Compound  Space group  Theory  Static dielectric constant κ
AsBe₂I  P3m1, trigonal  PBE+D3(BJ)  9.2